LDA run on zinc blende ZnO with Be on 25% of the cation sites, stress-free, one quasi-random Zn36Be12O48 cell (remark: not checked against measurements) finished: relative energy with respect to the wurtzite phase = 8.2 meV per formula unit
HSE06 on r2SCAN+rVV10 geometries run on AlN in the NaCl (B1) structure containing 25% calcium and 25% titanium on the metal sites, stress-free, one quasi-random Al24Ca12Ti12N48 cell (remark: the same calculation in r2SCAN+rVV10 missed its lab check) finished: relative energy with respect to the wurtzite phase = 191.1 meV per formula unit
r2SCAN+rVV10 run on ZB GaN containing 4.17% antimony (cation basis), stress-free, one quasi-random Ga46Sb2N48 cell (remark: not checked against measurements) finished: relative energy with respect to the wurtzite phase = 19.2 meV per formula unit
PBEsol run on Al0.83Sc0.17N in the flat-layer P6_3/mmc-type hexagonal structure (planarity imposed), 8.33% of cation sites occupied by La, stress-free, one quasi-random Al36Sc8La4N48 cell (remark: not checked against measurements) finished: relative energy with respect to the wurtzite phase = 162.6 meV per formula unit
PBEsol run on zinc blende Al0.67Sc0.33N in which O replaces 6.25% of the anions and 2.08% of the cation sites are vacant for charge compensation, stress-free, one quasi-random Al31Sc16N45O3 cell (remark: not checked against measurements) finished: relative energy with respect to the wurtzite phase = 113.6 meV per formula unit
PBEsol run on Ti-doped zinc-blende GaN (12.5% of cation sites) with 4.17% compensating cation vacancies, stress-free, one quasi-random Ga40Ti6N48 cell (remark: not checked against measurements) finished: relative energy with respect to the wurtzite phase = 34.6 meV per formula unit
LDA run on zinc blende ZnO with Mg on 33.3% of the cation sites, stress-free, one quasi-random Zn32Mg16O48 cell (remark: not checked against measurements) finished: relative energy with respect to the wurtzite phase = 23.8 meV per formula unit
PBEsol run on rock salt GaN with Zn on 25% of the cation sites and Nb on 12.5% of the cation sites, stress-free, one quasi-random Ga30Zn12Nb6N48 cell (remark: the same calculation in r2SCAN+rVV10 missed its lab check) finished: relative energy with respect to the wurtzite phase = 559.7 meV per formula unit
LDA run on layered hexagonal (held flat) AlN with Mg on 16.7% of the cation sites and Ta on 8.33% of the cation sites, stress-free, one quasi-random Al36Mg8Ta4N48 cell (remark: not checked against measurements) finished: relative energy with respect to the wurtzite phase = 84.2 meV per formula unit
PBEsol run on ZB GaN:Zn,O (4.17% of cations replaced by Zn, 4.17% of anions by O), stress-free, one quasi-random Ga46Zn2N46O2 cell (remark: not checked against measurements) finished: relative energy with respect to the wurtzite phase = 11.1 meV per formula unit
PBEsol run on rock salt AlN with La on 8.33% of the cation sites, stress-free, one quasi-random Al44La4N48 cell (remark: the same calculation in r2SCAN+rVV10 missed its lab check) finished: relative energy with respect to the wurtzite phase = 343.4 meV per formula unit
HSE06 on r2SCAN+rVV10 geometries run on rock salt Al0.83Sc0.17N with compensating vacancies on 4.17% of the cation sites and compensating vacancies on 4.17% of the N sites, stress-free, one quasi-random Al38Sc8N46 cell (remark: the same calculation in r2SCAN+rVV10 missed its lab check) finished: relative energy with respect to the wurtzite phase = 114.1 meV per formula unit
r2SCAN+rVV10 run on Zn-V co-doped h-BN-like AlN (4.17% Zn, 2.08% V of cation sites), constrained to be planar, stress-free, one quasi-random Al45Zn2VN48 cell (remark: not checked against measurements) finished: relative energy with respect to the wurtzite phase = 209.0 meV per formula unit
LDA run on Zn+Hf co-substituted GaN in the zinc blende structure (cation site fractions: Zn 16.7%, Hf 16.7%), stress-free, one quasi-random Ga32Zn8Hf8N48 cell (remark: not checked against measurements) finished: relative energy with respect to the wurtzite phase = 5.8 meV per formula unit
PBEsol run on layered hexagonal (held flat) AlN with Mg on 4.17% of the cation sites and Sn on 4.17% of the cation sites, stress-free, one quasi-random Al44Mg2Sn2N48 cell (remark: not checked against measurements) finished: relative energy with respect to the wurtzite phase = 192.1 meV per formula unit
LDA run on Al0.75Sc0.25N in the flat-layer P6_3/mmc-type hexagonal structure (planarity imposed), 25% of cation sites occupied by Ga, stress-free, one quasi-random Al24Sc12Ga12N48 cell (remark: not checked against measurements) finished: relative energy with respect to the wurtzite phase = 148.8 meV per formula unit
r2SCAN run on Zn+Si co-substituted GaN in the zinc blende structure (cation site fractions: Zn 4.17%, Si 4.17%), stress-free, one quasi-random Ga44Zn2Si2N48 cell (remark: not checked against measurements) finished: relative energy with respect to the wurtzite phase = 18.4 meV per formula unit
r2SCAN+rVV10 run on Mg-Hf co-doped h-BN-like Al0.67Sc0.33N (8.33% Mg, 8.33% Hf of cation sites), constrained to be planar, stress-free, one quasi-random Al24Sc16Hf4Mg4N48 cell (remark: not checked against measurements) finished: relative energy with respect to the wurtzite phase = 21.5 meV per formula unit
r2SCAN+rVV10 run on GaN in the NaCl (B1) structure containing 16.7% calcium and 16.7% hafnium on the metal sites, stress-free, one quasi-random Ga32Ca8Hf8N48 cell (remark: this method missed its lab check) finished: relative energy with respect to the wurtzite phase = 352.8 meV per formula unit
r2SCAN run on layered hexagonal (held flat) AlN with Be on 2.08% of the cation sites and O on 2.08% of the anion sites, stress-free, one quasi-random Al47BeN47O cell (remark: not checked against measurements) finished: relative energy with respect to the wurtzite phase = 229.8 meV per formula unit
LDA run on zinc blende Al0.75Sc0.25N with In on 8.33% of the cation sites, stress-free, one quasi-random Al32Sc12In4N48 cell (remark: not checked against measurements) finished: relative energy with respect to the wurtzite phase = 85.5 meV per formula unit
LDA run on rock salt Al0.75Sc0.25N with compensating vacancies on 4.17% of the cation sites and compensating vacancies on 4.17% of the N sites, stress-free, one quasi-random Al34Sc12N46 cell (remark: the same calculation in r2SCAN+rVV10 missed its lab check) finished: relative energy with respect to the wurtzite phase = 4.0 meV per formula unit
r2SCAN run on planar-constrained hexagonal h-Al0.75Sc0.25N doped with Si on 12.5% of cation sites and charge-balanced by 4.17% cation vacancies, stress-free, one quasi-random Al28Sc12Si6N48 cell (remark: not checked against measurements) finished: relative energy with respect to the wurtzite phase = 173.3 meV per formula unit
HSE06 on r2SCAN+rVV10 geometries run on zinc blende AlN with La on 25% of the cation sites, stress-free, one quasi-random Al36La12N48 cell (remark: not checked against measurements) finished: relative energy with respect to the wurtzite phase = 107.2 meV per formula unit
LDA run on GaN in the NaCl (B1) structure containing 8.33% lithium and 8.33% niobium on the metal sites, stress-free, one quasi-random Ga40Li4Nb4N48 cell (remark: the same calculation in r2SCAN+rVV10 missed its lab check) finished: relative energy with respect to the wurtzite phase = 516.7 meV per formula unit
r2SCAN run on rock salt-type Al0.75Sc0.25N:La (4.17% of cations), stress-free, one quasi-random Al34Sc12La2N48 cell (remark: the same calculation in r2SCAN+rVV10 missed its lab check) finished: relative energy with respect to the wurtzite phase = 324.0 meV per formula unit
r2SCAN+rVV10 run on rock salt AlN with Mg on 12.5% of the cation sites and Si on 12.5% of the cation sites, stress-free, one quasi-random Al36Mg6Si6N48 cell (remark: this method missed its lab check) finished: relative energy with respect to the wurtzite phase = 303.4 meV per formula unit
HSE06 on r2SCAN+rVV10 geometries run on ZB Al0.67Sc0.33N:Mg,O (4.17% of cations replaced by Mg, 4.17% of anions by O), stress-free, one quasi-random Al30Sc16Mg2N46O2 cell (remark: not checked against measurements) finished: relative energy with respect to the wurtzite phase = 116.5 meV per formula unit
LDA run on rock salt AlN with Mg on 16.7% of the cation sites and Ti on 16.7% of the cation sites, stress-free, one quasi-random Al32Mg8Ti8N48 cell (remark: the same calculation in r2SCAN+rVV10 missed its lab check) finished: relative energy with respect to the wurtzite phase = -3.0 meV per formula unit
r2SCAN+rVV10 run on layered hexagonal (held flat) GaN with Sc on 41.7% of the cation sites, stress-free, one quasi-random Ga28Sc20N48 cell (remark: not checked against measurements) finished: relative energy with respect to the wurtzite phase = 135.2 meV per formula unit
PBEsol run on rock salt GaN, stress-free (remark: the same calculation in r2SCAN+rVV10 missed its lab check) finished: relative energy with respect to the wurtzite phase = 860.5 meV per formula unit
PBEsol run on rock salt Ga0.75Sc0.25N with compensating vacancies on 4.17% of the cation sites and compensating vacancies on 4.17% of the N sites, stress-free, one quasi-random Ga34Sc12N46 cell (remark: the same calculation in r2SCAN+rVV10 missed its lab check) finished: relative energy with respect to the wurtzite phase = 329.5 meV per formula unit